## Sc3NiSi3 (space group C2/m)
r2SCAN+rVV10 results
ρ: 3.98 g cm⁻³
formation energy ΔE_cp relative to the most competing phases: -1 meV/atom
cohesive energy: 5.47 eV/atom
DOS at E_F: 0.46 per eV per atom

## YFe2B2 (space group I4/mmm)
r²SCAN results
ρ: 6.20 g cm⁻³
formation energy ΔE_cp relative to the most competing phases: 44 meV/atom
cohesive energy: 5.51 eV/atom
DOS at E_F: 0.33 per eV per atom

## AgAlSnSe4 (space group I-4)
r2SCAN+rVV10 results
ρ: 5.06 g cm⁻³
formation energy ΔE_cp relative to the most competing phases: 14 meV/atom
cohesive energy: 3.61 eV/atom

## Ca24Co5InO36 (space group P-3)
HSE results
ρ: 3.97 g cm⁻³
formation energy ΔE_cp relative to the most competing phases: 80 meV/atom

## BaBiO2(NO3) (space group Cm)
r2SCAN+rVV10 results
ρ: 5.66 g cm⁻³
formation energy ΔE_cp relative to the most competing phases: -16 meV/atom
cohesive energy: 4.52 eV/atom

## Lu2WO6 (space group P2/c)
r2SCAN+U results
ρ: 9.74 g cm⁻³
formation energy ΔE_cp relative to the most competing phases: -51 meV/atom

## Sc5N4 (space group R-3m)
r²SCAN results
ρ: 4.01 g cm⁻³
formation energy ΔE_cp relative to the most competing phases: 16 meV/atom
cohesive energy: 6.31 eV/atom
DOS at E_F: 0.28 per eV per atom

## LaInO (space group P4/nmm)
r²SCAN results
ρ: 6.25 g cm⁻³
formation energy ΔE_cp relative to the most competing phases: 29 meV/atom
cohesive energy: 5.34 eV/atom
DOS at E_F: 0.48 per eV per atom

## MoCrP2 (space group P6_3/mmc)
r²SCAN results
ρ: 6.07 g cm⁻³
formation energy ΔE_cp relative to the most competing phases: 14 meV/atom
cohesive energy: 4.60 eV/atom
DOS at E_F: 0.31 per eV per atom

## Hf2Bi (space group C2/m)
r²SCAN results
ρ: 13.34 g cm⁻³
formation energy ΔE_cp relative to the most competing phases: -27 meV/atom
cohesive energy: 5.21 eV/atom
DOS at E_F: 0.39 per eV per atom

## ordered CdGe0.5Si0.5P2 (space group I-4)
r²SCAN results
ρ: 4.27 g cm⁻³
formation energy ΔE_cp relative to the most competing phases: 0 meV/atom
cohesive energy: 3.26 eV/atom

## CrW12Mo11O48 (space group Cmmm)
r2SCAN+U results
ρ: 8.06 g cm⁻³
formation energy ΔE_cp relative to the most competing phases: 1 meV/atom

## BaRh2In5 (space group Immm)
r²SCAN results
ρ: 7.87 g cm⁻³
formation energy ΔE_cp relative to the most competing phases: 22 meV/atom
cohesive energy: 3.63 eV/atom
DOS at E_F: 0.50 per eV per atom

## BiPtTe (space group P2_13)
r2SCAN+rVV10 results
ρ: 11.76 g cm⁻³
formation energy ΔE_cp relative to the most competing phases: -14 meV/atom
cohesive energy: 4.05 eV/atom
DOS at E_F: 0.47 per eV per atom
measured: BiPtTe (maslovite, Pa-3): density 11.81 g/cm³

## MgGeTeO6 (space group P-31c)
r2SCAN+rVV10 results
ρ: 5.53 g cm⁻³
formation energy ΔE_cp relative to the most competing phases: 2 meV/atom
cohesive energy: 4.69 eV/atom

## SrMg9Zn2 (space group I4_1/amd)
r²SCAN results
ρ: 2.63 g cm⁻³
formation energy ΔE_cp relative to the most competing phases: -12 meV/atom
cohesive energy: 1.77 eV/atom
DOS at E_F: 0.34 per eV per atom